| Crystal | Symmetry | System | Method | Remark | Result |
|---|---|---|---|---|---|
| PdCo2Pt5Ni2 | P2/m | +1% uniaxial strain along [100] | vdW-DF2 | - | magnetic moment 0.67 μB/atom |
| BaGdS2 | R-3m | -3.6% biaxial strain in the (0001) plane, other dimensions held | r2SCAN | - | electronic DOS in a window of about ±0.2 eV centered on the Fermi energy 0.346 states/eV per atom; Fermi-surface average of v_F 6.571 10⁵ m/s; spin polarisation of the electronic states near the Fermi level -5.58 %; largest atomic spin magnetic moment 6.798 μB |
| Zn2AgTi | Fm-3m | - | HSE12 | - | calculated VBM–CBM gap 0.00 eV |
| InTlNa2Cl4 | Imma | - | HSE06 | - | theoretical density 3.743 g/cm^3; avg. NN distance r_NN 2.969 angstrom; unit-cell edge length a 8.581 angstrom; length of lattice vector b 8.620 angstrom; lattice constant c 12.16 angstrom; mean distance between the chlorine site and the 6 closest atoms 3.048 angstrom |
| Zn4O3S | I-42m | -0.8% uniaxial strain along [110] | optB88-vdW | - | CBM effective mass 0.15 m0 |
| TaCoNi2Al4 | P4/mmm | - | r2SCAN | - | electronic DOS in a window of about ±0.2 eV centered on the Fermi energy 0.361 states/eV per atom; spin polarisation of the electronic states near the Fermi level -9.66 %; largest atomic spin magnetic moment 1.275 μB |
| NbMoCr2N2 | P4mm | - | WC | - | electronic DOS in a window of about ±0.2 eV centered on the Fermi energy 0.421 states/eV per atom |
| Nb7C2N5 | Immm | +2% biaxial strain in the (010) plane | SCAN+rVV10 | - | electronic DOS in a window of about ±0.4 eV centered on the Fermi energy 0.409 states/eV per atom |
| Fe2ZnSn4 | R-3m | - | LAK | not the ground state | magnetic moment 0.64 μB/atom |
| MoW2Ta3 | Cmmm | +0.5% biaxial strain in the (100) plane | r2SCAN | doubtful | strain energy 0.655 meV per atom |
| ZnNi2Ti | P4/mmm | - | BEEF-vdW | without LO-TO splitting | highest phonon wavenumber at q = 0 (without LO–TO splitting) 273 cm^-1 |
| LaAu4In3 | P4/mmm | - | HISS | - | calculated VBM–CBM gap 0.00 eV |